Q: What does r2SCAN+rVV10 give for the reaction B-O + CH3OH → B-OCH3 + H-O of one molecule with one B-O bond in B/P co-doped amorphous silica (3 B and 2 P per 14 Si, Si₂₈B₆P₄O₇₅ supercell) (at one 1.35 Å bond picked for a low product, with the attacked B bonded to 3 O, and the leaving O to 1 B and 1 Si at an angle of 155° to the bond, in the product) (remark: the glass is a bond-switching model; other bonds change too)?
A: The attacked-B Bader charge is 2.42 e, the Bader effective charge of the departing O atom is -1.51 e, the Bader charge of the molecule-derived O is -1.38 e and the transferred-H Bader charge is 0.70 e.